According to r²SCAN+rVV10, PaCl4 (I4_1/amd, No. 141) has a vibrational free energy (50 K) of 28 meV/atom, a vibrational free energy (100 K) of 23 meV/atom, a vibrational free energy (200 K) of 0.0 meV/atom, a vibrational free energy (298 K) of -34 meV/atom, a vibrational free energy (600 K) of -179 meV/atom and a vibrational free energy (1000 K) of -432 meV/atom. At the r2SCAN meta-GGA level, LiNO3 (R-3c) shows a vibrational free energy (50 K) of 102 meV/atom, a vibrational free energy (100 K) of 101 meV/atom, a vibrational free energy (200 K) of 94 meV/atom, a vibrational free energy (298 K) of 80 meV/atom, a vibrational free energy (600 K) of 7 meV/atom and a vibrational free energy (1000 K) of -138 meV/atom. According to r2SCAN meta-GGA, Mg2SnO4 (Pbam) has a vibrational free energy (50 K) of 71 meV/atom, a vibrational free energy (100 K) of 70 meV/atom, a vibrational free energy (200 K) of 64 meV/atom, a vibrational free energy (298 K) of 50 meV/atom, a vibrational free energy (600 K) of -26 meV/atom and a vibrational free energy (1000 K) of -182 meV/atom. According to r2SCAN meta-GGA, ordered Al2CSe0.5S0.5 (I-4, No. 82) has a vibrational free energy (50 K) of 71 meV/atom, a vibrational free energy (100 K) of 70 meV/atom, a vibrational free energy (200 K) of 63 meV/atom, a vibrational free energy (298 K) of 48 meV/atom, a vibrational free energy (600 K) of -31 meV/atom and a vibrational free energy (1000 K) of -192 meV/atom. According to r²SCAN+rVV10, Ag2SrSe2 (P-3m1, No. 164) has a vibrational free energy (50 K) of 18 meV/atom, a vibrational free energy (100 K) of 10 meV/atom, a vibrational free energy (200 K) of -20 meV/atom, a vibrational free energy (298 K) of -62 meV/atom, a vibrational free energy (600 K) of -236 meV/atom and a vibrational free energy (1000 K) of -525 meV/atom. At the r2SCAN meta-GGA level, Mo2MgO7 (P2_1/c, No. 14) shows a vibrational free energy (50 K) of 74 meV/atom, a vibrational free energy (100 K) of 71 meV/atom, a vibrational free energy (200 K) of 60 meV/atom, a vibrational free energy (298 K) of 41 meV/atom, a vibrational free energy (600 K) of -50 meV/atom and a vibrational free energy (1000 K) of -226 meV/atom. According to r²SCAN+rVV10, Y2NBr2Cl (C2/m, No. 12) has a vibrational free energy (50 K) of 38 meV/atom, a vibrational free energy (100 K) of 34 meV/atom, a vibrational free energy (200 K) of 16 meV/atom, a vibrational free energy (298 K) of -12 meV/atom, a vibrational free energy (600 K) of -139 meV/atom and a vibrational free energy (1000 K) of -365 meV/atom. At the r2SCAN meta-GGA level, K2Pb(OH)6 (R-3) shows a vibrational free energy (50 K) of 155 meV/atom, a vibrational free energy (100 K) of 153 meV/atom, a vibrational free energy (200 K) of 143 meV/atom, a vibrational free energy (298 K) of 128 meV/atom, a vibrational free energy (600 K) of 51 meV/atom and a vibrational free energy (1000 K) of -97 meV/atom.